DFT-r2SCAN gives Ge_Hf defect near the interface between amorphous HfO2 and the amorphous SiO2 beneath it (0.1 Å into the amorphous HfO2 from interface 2, at a site bonded to 7 O) (remark: one site in one model; shallow levels aren't counted; includes a wider rearrangement of the stack) a q(EF = E_VBM), a-HfO2 of 2 e and a q(EF = E_CBM), a-HfO2 of -2 e.